We ran HSE06 + spin-orbit coupling on holes in the valence band of NaNbSe<sub>2</sub> (space group P6<sub>3</sub>/mmc) and found that its S at carrier concentration 1e+18 cm⁻³ and T = 300 K is 473 μV K⁻¹, its S at carrier concentration 1e+19 cm⁻³ and T = 300 K is 283 μV K⁻¹, its S at carrier concentration 1e+20 cm⁻³ and T = 300 K is 138 μV K⁻¹ and its S at carrier concentration 1e+21 cm⁻³ and T = 300 K is 39 μV K⁻¹.

We ran r2SCAN meta-GGA on monoclinic aluminium niobate (space group C2/m) and found that its Al RMS displacement per axis at 0 K is 0.044 Å, its Nb RMS displacement per axis at 0 K is 0.031 Å and its O RMS displacement per axis at 0 K is 0.055 Å.

When PdAl (space group P2<sub>1</sub>3) (T = 300 K) is calculated with r2SCAN meta-GGA (remark: metallic, and in good metals electrons carry most of the heat; the lattice part leaves out scattering by electrons, so may be too high), the electronic part of the thermal conductivity at 300 K derived from the electrical resistivity via the W–F law is 55 W m-1 K-1, the lattice contribution to the thermal conductivity is 7.6 W m-1 K-1, the lattice contribution to thermal conductivity in the isotopically pure limit is 7.7 W m-1 K-1, the lattice thermal conductivity κ<sub>L</sub> for 100 nm grains is 4.6 W m-1 K-1, the lattice thermal diffusivity (D<sub>lat</sub>) is 2.9 mm²/s, the constant-volume volumetric heat capacity ρc_v is 2.63 MJ/(m³ K) and the anharmonic linewidth/frequency (heat-capacity-weighted, %) is 1.6.

When holes in the valence band of HgCdO<sub>2</sub> (space group R-3m) is calculated with HSE06 + spin-orbit coupling, the (PF/τ)_max (300 K) is 51 ×10¹⁰ W/(m K² s), the (PF/τ)_max (600 K) is 97 ×10¹⁰ W/(m K² s) and the (PF/τ)_max (900 K) is 130 ×10¹⁰ W/(m K² s).

We ran r2SCAN meta-GGA on La2SiO5 (space group P21/c) (at 300 K) and found that its lattice contribution to the thermal conductivity is 2.0 W m-1 K-1, its lattice contribution to thermal conductivity in the isotopically pure limit is 2.0 W m-1 K-1, its lattice thermal conductivity κ<sub>L</sub> for 100 nm grains is 1.6 W m-1 K-1, its lattice thermal diffusivity (D<sub>lat</sub>) is 0.94 mm²/s, its constant-volume volumetric heat capacity ρc_v is 2.11 MJ/(m³ K) and its anharmonic linewidth/frequency (heat-capacity-weighted, %) is 3.8.

We ran r2SCAN+U on nickel(II) metavanadate (space group C2/m) (T = 300 K) and found that its v<sub>median</sub> of heat carriers along the axis of smallest κ is 2.1 km/s and its median lifetime of heat-carrying phonons along the direction of lowest thermal conductivity is 2.6 ps.

When electron transport in scandium monosilicate (space group I4<sub>1</sub>/amd) is calculated with HSE06 + spin-orbit coupling, the S at carrier concentration 1e+18 cm⁻³ and T = 300 K is -458 μV K⁻¹, the S at carrier concentration 1e+19 cm⁻³ and T = 300 K is -263 μV K⁻¹, the S at carrier concentration 1e+20 cm⁻³ and T = 300 K is -99 μV K⁻¹ and the S at carrier concentration 1e+21 cm⁻³ and T = 300 K is -24 μV K⁻¹.

We ran r2SCAN meta-GGA on SmCuIn (space group P-62m) and found that its temperature coefficient of resistivity at 300 K is 0.34 % per K, its 77 K resistivity is 7.8 μΩ-cm, its electrical resistivity ρ at 300 K of a 8 nm wire oriented along the most favourable of the three axes is 28 μΩ-cm, its current-weighted average electron MFP ⟨ℓ⟩ at 300 K is 6.2 nm, its Drude relaxation time at 300 K is 11 fs and its electronic part of the thermal conductivity at 300 K derived from the electrical resistivity via the W–F law is 19 W m-1 K-1.